First-principles data

otherwise H-covered Si(001)-2×1 with unrebonded SB steps, reaction AsH3(g) → AsH2* + H* (dissociative adsorption) at two neighbouring atoms of a step's edge (bare Si and bare Si), 4.73 nm² cell by r2SCAN+rVV10 -> d_As-Si (new bond, final state) 2.39 Å, d_H-Si (new bond, final state) 1.50 Å